Simulation summary

Mg5SiSb2 (R-3m), temperature: 300, doping: 20; a relaxation time of 10 fs in r2SCAN with spin-orbit coupling; peak power factor with electrons at 300 K for 10 fs: 7.2 μW/(cm K²); peak power factor with holes at 300 K for 10 fs: 3.4 μW/(cm K²)
rutile titanium dioxide (No. 136); HSE06 hybrid DFT; calculated band gap: 3.4 eV [measured: band gap = 3.05 eV (rutile, approximate)]
RbZn4As3 (R-3m); r2SCAN+rVV10 with independent particles and r2SCAN+rVV10's gap; electronic permittivity by independent particles: 12.22; spread of the onset of absorption between polarisations: 0.36 eV
KGeIF₂ (No. 11); perturbation theory for the dielectric response (r2SCAN); electronic permittivity behind the polarons: 3.15